First-principles data

We ran Stillinger-Weber (force field) on Cd4SSe3 [Pm] (+1.6% biaxial strain in the (001) plane, other dimensions held) and found that its minimum optical phonon frequency ω_min at the Γ point (imaginary modes negative) is 75.60 cm^-1. When LaSb2O4Br [P4/mmm] is calculated with LDA, the minimum optical phonon frequency ω_min at the Γ point (imaginary modes negative) is 67.73 cm^-1.